Simulation summary

monoclinic LaLuY2O6 (Cm) / DFT (PBE) (remark: doubtful: it includes the strain energy of another functional's geometry) / energy relative to the composition-weighted average of LaYO3 and LuYO3 in their C2/m forms 8.107 meV/atom